Computed values

ZnPtTiMg (space group F-43m, #216) by DFT (r2SCAN) -> optical reflectivity R at 450 nm 53 %, optical reflectivity R at 550 nm 48 %, optical reflectivity R at 633 nm 56 %, optical reflectivity R at 650 nm 58 %